Simulation summary

ordered Zr2Cu3Al0.5Ga0.5 (space group Fmm2)
functional: r2SCAN-L
remark: doubtful: it includes the strain energy of another functional's geometry
energy of mixing ΔE_mix (reference states: Zr2Cu3Ga and Zr2Cu3Al, both in space group Fmmm): 0.873 meV atom⁻¹